aqueous [MoO2(H3SiO4)2(OH)]⁻, trigonal bipyramidal, singlet, ligand bound by 2 O, protonated at O ×6; ligand, in any protonation state: silicate; ωB97M-V/SMD//B3LYP-D4 with no outer waters; lowest Wiberg bond order from Mo to the ligand's O: 0.54; highest Wiberg bond order from Mo to the ligand's O: 0.57; lowest Wiberg bond order from Mo to oxo: 1.61; highest Wiberg bond order from Mo to oxo: 1.70; Wiberg bond order from Mo to hydroxide: 0.71